DFT results

formula	space group	theory	remark	mixing energy relative to Cd3Hg2Se2Te3 and Zn3Hg2Se2Te3 in the Cm structure [meV atom⁻¹]
ZnCd2Hg2Se2Te3	Cm, #8	revM06	doubtful: it includes the strain energy of another functional's geometry	1.366